one CH₄ molecule on free-standing nanoporous graphene (one C6 ring removed, 6 pore-edge C atoms replaced by O) | r2SCAN+rVV10 (remark: r2SCAN+rVV10 missed its lab check on the few such cases measured) | energy relative to the free gas (at the transition state for passing through): 0.74 eV | adsorption energy (in its physisorption well, negative if bound): -0.149 eV | barrier to pass through the sheet from its physisorption well: 0.89 eV
one CH₄ molecule on free-standing nanoporous monolayer h-BN (one six-atom ring removed, 6 rim atoms each terminated by one H) | r2SCAN+rVV10 (remark: r2SCAN+rVV10 missed its lab check on the few such cases measured) | energy relative to the free gas (at the transition state for passing through): 1.94 eV | adsorption energy (in its physisorption well on the way out, negative if bound): -0.133 eV | adsorption energy (in its physisorption well on the way in, negative if bound): -0.130 eV | barrier to pass through the sheet from its deepest physisorption well: 2.07 eV
one Ne atom on free-standing monolayer h-BN with a divacancy | rev-vdW-DF2 on r2SCAN+rVV10 geometries (remark: r2SCAN+rVV10 missed its lab check on the few such cases measured; bonds of the sheet break open; partly strain, at r2SCAN+rVV10's lattice constant) | energy relative to the free gas (at the transition state for passing through): 3.27 eV | barrier to pass through the sheet from its physisorption well: 3.31 eV | barrier from its well within the opening to the highest point of its way through: 3.31 eV